Relaxed structures from a DFT study of RuO4 adsorbed on fluorinated anatase TiO2(101), with 5.2 terminal F and 5.2 bridging F per nm²

They can include metastable forms and reference structures, such as a clean host or a free molecule. Learned potentials proposed many of the starting structures, and made any amorphous part.

A slab (F24O88RuTi48), relaxed in r2SCAN+rVV10 with the first 42 atoms held:
161
Lattice="11.3252 0 0 0 10.2475 0 0 0 32" pbc="T T F"
F 3.767 3.546 5.002
F 7.538 3.544 5.002
F 11.314 3.545 5
F 1.879 8.669 5.002
F 5.65 8.667 5.001
F 9.429 8.669 5.001
F 3.764 1.224 6.089
F 7.542 1.224 6.09
F 11.317 1.224 6.089
F 1.877 6.347 6.089
F 5.652 6.347 6.089
F 9.429 6.348 6.089
Ti 3.766 3.128 6.697
Ti 7.542 3.128 6.697
Ti 11.317 3.127 6.695
Ti 1.878 8.25 6.697
Ti 5.652 8.25 6.696
Ti 9.428 8.251 6.696
O 1.878 3.411 6.979
O 5.653 3.412 6.982
O 9.428 3.411 6.98
O 3.765 8.535 6.982
O 7.541 8.535 6.98
O 11.316 8.536 6.98
O 3.765 4.921 7.495
O 7.541 4.921 7.494
O 11.316 4.92 7.494
O 1.878 10.044 7.495
O 5.653 10.044 7.493
O 9.428 10.045 7.494
Ti 3.766 0.142 7.724
Ti 7.541 0.141 7.724
Ti 11.317 0.142 7.724
Ti 1.879 5.265 7.725
Ti 5.654 5.265 7.725
Ti 9.43 5.266 7.725
O 3.767 1.957 8.402
O 7.542 1.957 8.403
O 11.316 1.958 8.403
O 1.879 7.081 8.402
O 5.655 7.081 8.403
O 9.43 7.081 8.403
O 1.878 4.925 9.568
O 5.653 4.925 9.567
O 9.429 4.925 9.567
O 3.766 10.048 9.568
O 7.54 10.048 9.567
O 11.316 10.049 9.568
Ti 3.766 1.675 10.265
Ti 7.542 1.676 10.264
Ti 11.317 1.676 10.264
Ti 1.879 6.8 10.265
Ti 5.654 6.801 10.265
Ti 9.429 6.8 10.265
O 1.879 2.019 10.468
O 5.654 2.019 10.469
O 9.429 2.018 10.469
O 3.766 7.144 10.467
O 7.542 7.143 10.468
O 11.317 7.144 10.468
O 3.766 3.508 11.024
O 7.542 3.509 11.023
O 11.317 3.509 11.024
O 1.879 8.633 11.026
O 5.654 8.632 11.026
O 9.429 8.633 11.025
Ti 1.879 3.855 11.223
Ti 5.654 3.854 11.22
Ti 9.429 3.854 11.221
Ti 3.766 8.979 11.222
Ti 7.542 8.979 11.222
Ti 11.317 8.979 11.222
O 3.766 0.588 11.907
O 7.542 0.589 11.907
O 11.317 0.589 11.908
O 1.88 5.713 11.907
O 5.653 5.713 11.906
O 9.429 5.713 11.906
O 1.878 3.557 13.095
O 5.655 3.556 13.093
O 9.429 3.555 13.093
O 3.766 8.678 13.097
O 7.542 8.679 13.095
O 11.317 8.679 13.095
Ti 3.766 0.284 13.775
Ti 7.542 0.286 13.775
Ti 11.317 0.286 13.775
Ti 1.879 5.41 13.774
Ti 5.654 5.412 13.772
Ti 9.429 5.412 13.774
O 1.879 0.632 13.979
O 5.654 0.632 13.976
O 9.43 0.634 13.977
O 3.767 5.76 13.977
O 7.541 5.76 13.975
O 11.317 5.759 13.976
O 3.767 2.122 14.528
O 7.541 2.122 14.538
O 11.318 2.122 14.539
O 1.879 7.246 14.541
O 5.654 7.245 14.541
O 9.429 7.245 14.54
Ti 5.652 2.457 14.745
Ti 9.43 2.46 14.746
Ti 7.541 7.584 14.75
Ti 1.881 2.458 14.751
Ti 3.766 7.583 14.752
Ti 11.317 7.583 14.751
O 1.881 4.347 15.431
O 5.651 4.346 15.426
O 9.429 4.348 15.426
O 3.768 9.47 15.435
O 7.54 9.471 15.43
O 11.316 9.47 15.431
O 1.894 2.189 16.608
O 5.642 2.187 16.605
O 9.43 2.194 16.608
O 3.765 7.313 16.615
O 7.542 7.316 16.61
O 11.32 7.314 16.611
Ti 1.877 4.03 17.261
Ti 5.655 4.039 17.255
Ti 9.429 4.037 17.258
Ti 3.764 9.154 17.266
Ti 7.543 9.161 17.262
Ti 11.318 9.16 17.263
O 3.765 4.353 17.53
O 7.544 4.375 17.499
O 11.315 4.378 17.497
O 1.88 9.491 17.515
O 5.652 9.492 17.519
O 9.429 9.489 17.514
O 7.543 0.757 18.021
O 11.316 0.756 18.025
O 1.884 5.875 18.044
O 5.651 5.878 18.022
O 9.428 5.882 18.037
O 3.765 0.755 18.051
Ti 1.879 1.035 18.342
Ti 5.654 1.038 18.32
Ti 9.43 1.039 18.324
Ti 3.766 6.152 18.335
Ti 7.542 6.161 18.324
Ti 11.316 6.16 18.328
F 1.804 2.933 18.901
F 5.706 2.944 18.889
F 9.432 2.943 18.904
F 3.765 8.056 18.915
F 7.539 8.066 18.907
F 11.318 8.064 18.909
F 1.855 0.586 20.027
F 5.678 0.64 20.027
F 9.426 0.618 20.017
F 3.799 5.727 20.033
F 7.528 5.742 20.018
F 11.317 5.731 20.02
O 3.735 2.756 20.865
O 6.301 3.402 21.621
Ru 4.755 3.038 22.177
O 4.815 1.667 23.146
O 4.165 4.33 23.075

A slab (F24O88RuTi48), relaxed in r2SCAN+rVV10 with the first 42 atoms held:
161
Lattice="11.3252 0 0 0 10.2475 0 0 0 32" pbc="T T F"
F 3.767 3.546 5.002
F 7.538 3.544 5.002
F 11.314 3.545 5
F 1.879 8.669 5.002
F 5.65 8.667 5.001
F 9.429 8.669 5.001
F 3.764 1.224 6.089
F 7.542 1.224 6.09
F 11.317 1.224 6.089
F 1.877 6.347 6.089
F 5.652 6.347 6.089
F 9.429 6.348 6.089
Ti 3.766 3.128 6.697
Ti 7.542 3.128 6.697
Ti 11.317 3.127 6.695
Ti 1.878 8.25 6.697
Ti 5.652 8.25 6.696
Ti 9.428 8.251 6.696
O 1.878 3.411 6.979
O 5.653 3.412 6.982
O 9.428 3.411 6.98
O 3.765 8.535 6.982
O 7.541 8.535 6.98
O 11.316 8.536 6.98
O 3.765 4.921 7.495
O 7.541 4.921 7.494
O 11.316 4.92 7.494
O 1.878 10.044 7.495
O 5.653 10.044 7.493
O 9.428 10.045 7.494
Ti 3.766 0.142 7.724
Ti 7.541 0.141 7.724
Ti 11.317 0.142 7.724
Ti 1.879 5.265 7.725
Ti 5.654 5.265 7.725
Ti 9.43 5.266 7.725
O 3.767 1.957 8.402
O 7.542 1.957 8.403
O 11.316 1.958 8.403
O 1.879 7.081 8.402
O 5.655 7.081 8.403
O 9.43 7.081 8.403
O 1.878 4.925 9.567
O 5.653 4.925 9.568
O 9.429 4.925 9.567
O 3.766 10.048 9.568
O 7.54 10.048 9.568
O 11.316 10.049 9.567
Ti 3.767 1.675 10.265
Ti 7.541 1.676 10.264
Ti 11.316 1.676 10.264
Ti 1.879 6.801 10.264
Ti 5.654 6.8 10.265
Ti 9.429 6.8 10.265
O 1.879 2.019 10.468
O 5.654 2.019 10.469
O 9.429 2.018 10.469
O 3.766 7.144 10.467
O 7.541 7.143 10.468
O 11.317 7.144 10.468
O 3.766 3.508 11.024
O 7.541 3.509 11.024
O 11.316 3.509 11.023
O 1.879 8.633 11.026
O 5.654 8.632 11.026
O 9.429 8.633 11.025
Ti 1.879 3.854 11.22
Ti 5.654 3.855 11.222
Ti 9.429 3.854 11.221
Ti 3.767 8.979 11.222
Ti 7.541 8.979 11.222
Ti 11.316 8.979 11.222
O 3.767 0.588 11.907
O 7.541 0.589 11.908
O 11.316 0.589 11.907
O 1.88 5.713 11.906
O 5.653 5.713 11.907
O 9.429 5.713 11.906
O 1.878 3.556 13.092
O 5.654 3.556 13.095
O 9.428 3.555 13.093
O 3.767 8.678 13.097
O 7.541 8.679 13.096
O 11.316 8.679 13.095
Ti 3.767 0.284 13.775
Ti 7.541 0.286 13.775
Ti 11.316 0.286 13.775
Ti 1.879 5.412 13.772
Ti 5.654 5.41 13.774
Ti 9.429 5.412 13.774
O 1.879 0.632 13.976
O 5.654 0.632 13.979
O 9.429 0.634 13.977
O 3.767 5.76 13.977
O 7.541 5.759 13.976
O 11.317 5.76 13.975
O 3.767 2.122 14.528
O 7.54 2.122 14.539
O 11.317 2.122 14.538
O 1.879 7.245 14.541
O 5.654 7.246 14.541
O 9.429 7.245 14.54
Ti 1.881 2.457 14.744
Ti 9.429 2.46 14.747
Ti 11.317 7.584 14.749
Ti 5.652 2.458 14.75
Ti 3.767 7.583 14.752
Ti 7.541 7.583 14.751
O 1.883 4.346 15.426
O 5.652 4.347 15.431
O 9.43 4.348 15.426
O 3.765 9.47 15.435
O 7.542 9.47 15.431
O 11.318 9.471 15.43
O 1.891 2.187 16.604
O 5.639 2.189 16.608
O 9.429 2.194 16.608
O 3.769 7.313 16.615
O 7.539 7.314 16.611
O 11.316 7.316 16.61
Ti 1.878 4.038 17.256
Ti 5.656 4.03 17.261
Ti 9.429 4.037 17.258
Ti 3.77 9.154 17.267
Ti 7.541 9.16 17.262
Ti 11.315 9.16 17.262
O 3.768 4.353 17.53
O 7.543 4.379 17.497
O 11.314 4.375 17.498
O 1.881 9.492 17.518
O 5.653 9.491 17.515
O 9.429 9.489 17.514
O 7.542 0.755 18.026
O 11.315 0.757 18.022
O 1.882 5.878 18.022
O 5.649 5.875 18.044
O 9.43 5.882 18.038
O 3.768 0.755 18.05
Ti 1.879 1.038 18.319
Ti 5.654 1.035 18.342
Ti 9.428 1.038 18.324
Ti 3.767 6.152 18.335
Ti 7.542 6.16 18.328
Ti 11.316 6.16 18.325
F 1.826 2.944 18.888
F 5.73 2.933 18.902
F 9.426 2.943 18.904
F 3.768 8.056 18.915
F 7.54 8.063 18.91
F 11.32 8.065 18.908
F 1.856 0.639 20.026
F 5.677 0.586 20.027
F 9.432 0.618 20.018
F 0.006 5.74 20.018
F 3.733 5.727 20.033
F 7.541 5.731 20.02
O 3.795 2.753 20.863
O 1.229 3.386 21.626
Ru 2.777 3.029 22.178
O 2.727 1.658 23.148
O 3.363 4.325 23.074

A slab (F24O88RuTi48), relaxed in r2SCAN+rVV10 with the first 42 atoms held:
161
Lattice="11.3252 0 0 0 10.2475 0 0 0 32" pbc="T T F"
F 3.767 3.546 5.002
F 7.538 3.544 5.002
F 11.314 3.545 5
F 1.879 8.669 5.002
F 5.65 8.667 5.001
F 9.429 8.669 5.001
F 3.764 1.224 6.089
F 7.542 1.224 6.09
F 11.317 1.224 6.089
F 1.877 6.347 6.089
F 5.652 6.347 6.089
F 9.429 6.348 6.089
Ti 3.766 3.128 6.697
Ti 7.542 3.128 6.697
Ti 11.317 3.127 6.695
Ti 1.878 8.25 6.697
Ti 5.652 8.25 6.696
Ti 9.428 8.251 6.696
O 1.878 3.411 6.979
O 5.653 3.412 6.982
O 9.428 3.411 6.98
O 3.765 8.535 6.982
O 7.541 8.535 6.98
O 11.316 8.536 6.98
O 3.765 4.921 7.495
O 7.541 4.921 7.494
O 11.316 4.92 7.494
O 1.878 10.044 7.495
O 5.653 10.044 7.493
O 9.428 10.045 7.494
Ti 3.766 0.142 7.724
Ti 7.541 0.141 7.724
Ti 11.317 0.142 7.724
Ti 1.879 5.265 7.725
Ti 5.654 5.265 7.725
Ti 9.43 5.266 7.725
O 3.767 1.957 8.402
O 7.542 1.957 8.403
O 11.316 1.958 8.403
O 1.879 7.081 8.402
O 5.655 7.081 8.403
O 9.43 7.081 8.403
O 1.878 4.925 9.567
O 5.653 4.925 9.568
O 9.429 4.925 9.568
O 3.767 10.049 9.567
O 7.54 10.048 9.568
O 11.316 10.049 9.567
Ti 3.766 1.676 10.265
Ti 7.542 1.675 10.264
Ti 11.316 1.676 10.264
Ti 1.879 6.8 10.265
Ti 5.654 6.8 10.265
Ti 9.429 6.8 10.265
O 1.879 2.019 10.468
O 5.654 2.018 10.469
O 9.428 2.018 10.469
O 3.766 7.144 10.467
O 7.542 7.143 10.468
O 11.316 7.144 10.468
O 3.766 3.509 11.023
O 7.541 3.508 11.024
O 11.316 3.509 11.024
O 1.879 8.633 11.025
O 5.654 8.632 11.027
O 9.429 8.633 11.026
Ti 1.878 3.854 11.221
Ti 5.654 3.854 11.221
Ti 9.429 3.854 11.222
Ti 3.766 8.979 11.222
Ti 7.542 8.979 11.223
Ti 11.316 8.979 11.222
O 3.766 0.589 11.907
O 7.542 0.587 11.908
O 11.316 0.589 11.908
O 1.879 5.713 11.906
O 5.655 5.713 11.906
O 9.428 5.713 11.907
O 1.878 3.555 13.093
O 5.652 3.556 13.093
O 9.429 3.556 13.095
O 3.765 8.679 13.095
O 7.542 8.677 13.098
O 11.316 8.679 13.095
Ti 3.766 0.286 13.775
Ti 7.542 0.284 13.775
Ti 11.316 0.286 13.775
Ti 1.879 5.412 13.774
Ti 5.654 5.411 13.773
Ti 9.429 5.41 13.774
O 1.879 0.634 13.977
O 5.654 0.632 13.977
O 9.429 0.631 13.98
O 3.767 5.76 13.975
O 7.541 5.759 13.977
O 11.316 5.759 13.976
O 3.767 2.122 14.538
O 7.541 2.122 14.528
O 11.315 2.122 14.539
O 1.878 7.245 14.54
O 5.654 7.245 14.541
O 9.428 7.245 14.54
Ti 1.878 2.46 14.746
Ti 5.655 2.457 14.746
Ti 9.427 2.458 14.75
Ti 3.767 7.584 14.749
Ti 7.541 7.583 14.753
Ti 11.316 7.583 14.75
O 1.88 4.347 15.425
O 5.657 4.346 15.427
O 9.427 4.347 15.431
O 3.769 9.471 15.43
O 7.54 9.47 15.436
O 11.317 9.47 15.43
O 1.879 2.194 16.607
O 5.667 2.187 16.606
O 9.412 2.188 16.607
O 3.766 7.316 16.609
O 7.543 7.312 16.616
O 11.312 7.314 16.61
Ti 1.878 4.038 17.257
Ti 5.651 4.037 17.256
Ti 9.43 4.029 17.261
Ti 3.766 9.161 17.262
Ti 7.544 9.153 17.267
Ti 11.316 9.159 17.262
O 3.764 4.374 17.5
O 7.543 4.352 17.531
O 11.318 4.379 17.495
O 1.879 9.489 17.514
O 5.657 9.492 17.521
O 9.428 9.49 17.515
O 3.766 0.757 18.022
O 11.318 0.755 18.023
O 1.879 5.882 18.034
O 5.656 5.877 18.023
O 9.424 5.874 18.045
O 7.543 0.754 18.054
Ti 1.878 1.039 18.323
Ti 5.655 1.038 18.324
Ti 9.43 1.034 18.341
Ti 3.765 6.161 18.323
Ti 7.541 6.151 18.336
Ti 11.316 6.16 18.327
F 1.875 2.944 18.903
F 5.601 2.943 18.891
F 9.511 2.932 18.899
F 3.77 8.066 18.907
F 7.544 8.054 18.916
F 11.315 8.063 18.909
F 1.879 0.619 20.017
F 5.628 0.641 20.03
F 9.457 0.585 20.026
F 3.772 5.745 20.017
F 7.506 5.722 20.035
F 11.319 5.73 20.019
O 7.611 2.742 20.853
O 5.119 3.606 21.629
Ru 6.639 3.136 22.173
O 7.343 4.398 23.031
O 6.487 1.797 23.176
